DFT results

1. formation of the RuI3⁺/I⁻ ion pair in electron collisions with free RuI4 molecules: CCSD(T)//ωB97X-D3(BJ) (remark: not checked against measurements; a ground state's spin is unsure) thermochemical threshold energy at 0 K 7.20 eV
2. dangling bond on an N atom bonded to three Ga, near the Al2O3–GaN(0001) interface, 1.1 Å into the GaN from interface 2, the N face, (000-1), of GaN against Al2O3, total charge +1, reaction: among the atoms of N-H + H on an anion, a step that breaks N-H, Al-O, Al-O, Al-O and O-H and forms N-H, Al-O, O-Al, Al-O and O-H: DFT-r2SCAN (remark: one path at one site in one model; not checked against measurements) reaction energy (final less initial state) -0.28 eV
3. MgO, K_Mg, defect charge of -1: DFT-HSE06 on-site force constant of K (in any direction) 15.2 eV/Å²
4. diamond (C), F_C, charge -1, spin 1, about C3v symmetry, nucleus: C with 4 C at 1.48 to 1.56 Å, 1.48 Å from the atom with the most spin, mean of 6 alike: DD-PBE0 on HSE06 geometries isotropic ¹³C hyperfine coupling a -9.84 MHz, axial ¹³C hyperfine coupling b (A∥ = a + 2b) 0.66 MHz, net spin on the atom (in its Voronoi cell) -0.003 electrons